{"formula": "InGaZnO4 in the amorphous state", "case": "In atom (with a share of the trapped electrons; neighbours O at 2.19, 2.45 and 2.45 Å; nearest metal Ga at 2.81 Å; 2.55 Å from the defect) at an O vacancy holding one H (charge -1; as H on metal; the missing O was bonded to 1 Ga and 2 Zn; nearest metals Ga at 1.8 Å, Zn at 2.1 Å, In at 2.5 Å, Zn at 3.0 Å and Zn at 3.4 Å)", "xc": "HSE06 ΔSCF on r2SCAN geometries", "remark": "not checked against measurements; a learned potential made the glass; metals trap two of the electrons, and in HSE06 such forms are almost never as stable as charge +1; includes a lasting rearrangement of the glass; without the cell's charged background, about 0.2 eV higher per unit of positive charge", "In 3d core-level binding energy shift relative to the In average in the defect-free film [eV]": 0.42}